Computed values

Q: What does HSE06//r2SCAN+rVV10 give for a rearranged form of bare monoclinic HfO2(001), after replacing 5.7 O per nm² by S (1.05 nm² cell) (remark: a rebuilt layer, which a real surface needn't reach)?
A: The energy of the highest occupied electronic state in the slab's upper half, with the vacuum level at zero is -7.50 eV and the E_LUMO − E_vac for the upper half of the slab is -4.03 eV.

Task: estimate the HSE06//r2SCAN+rVV10 result for Si(100)-(2×1) with mixed OH/H termination (one OH and one H on every dimer, all OH on a common side of the row) in which 2.5 OH/nm² have been swapped for F (surface area of 1.18 nm² per cell) (remark: r2SCAN+rVV10 missed its lab check on level shifts).
Answer: energy of the highest occupied electronic state in the slab's upper half, with the vacuum level at zero -5.94 eV and E_LUMO − E_vac for the upper half of the slab -4.17 eV

Q: What does HSE06//r2SCAN+rVV10 give for initially clean, siloxane-capped alpha-quartz SiO₂(0001) after adsorption of 2.8 × 10¹⁴ HF molecules/cm² (surface area of 1.44 nm² per cell) (remark: a rebuilt layer, which a real surface needn't reach)?
A: The energy of the highest occupied electronic state in the slab's upper half, with the vacuum level at zero is -9.72 eV and the E_LUMO − E_vac for the upper half of the slab is -1.64 eV.

Q: What does r2SCAN+rVV10 give for initially bare rutile TiO2(110), after replacing 5.2 O per nm² by 2 F each (1.15 nm² cell) (remark: sensitive to the slab's thickness)?
A: The energy of the highest occupied electronic state in the slab's upper half, with the vacuum level at zero is -9.14 eV and the E_LUMO − E_vac for the upper half of the slab is -6.74 eV.

Task: estimate the HSE06//r2SCAN+rVV10 result for the hydroxylated (010) face of beta-Ga₂O₃, originally bearing 5.8 terminal and 5.8 bridging OH per square nanometer, of which 5.8 per square nanometer are replaced by bromine (surface area of 1.37 nm² per cell).
Answer: energy of the highest occupied electronic state in the slab's upper half, with the vacuum level at zero -7.57 eV and E_LUMO − E_vac for the upper half of the slab -4.19 eV

Q: What does HSE06//r2SCAN+rVV10 give for hydroxylated α-Al₂O₃(0001) (15.3 nm⁻² bridging OH) with 5.8 nm⁻² adsorbed HCl (surface area of 1.37 nm² per cell)?
A: The energy of the highest occupied electronic state in the slab's upper half, with the vacuum level at zero is -9.13 eV and the E_LUMO − E_vac for the upper half of the slab is -1.91 eV.

Q: What does HSE06//r2SCAN+rVV10 give for a rearranged form of amorphous InGaZnO4 with OH, after replacing 5.2 OH per nm² by Cl (1.16 nm² cell) (remark: a rebuilt layer, which a real surface needn't reach; one patch of a glass that a learned potential made)?
A: The energy of the highest occupied electronic state in the slab's upper half, with the vacuum level at zero is -8.23 eV and the E_LUMO − E_vac for the upper half of the slab is -4.91 eV.

Task: estimate the HSE06//r2SCAN+rVV10 result for initially bare (10-10)-oriented AlN after a surface uptake of 4.3 × 10¹⁴ HBr/cm² (surface area of 0.93 nm² per cell).
Answer: energy of the highest occupied electronic state in the slab's upper half, with the vacuum level at zero -7.84 eV and E_LUMO − E_vac for the upper half of the slab -2.92 eV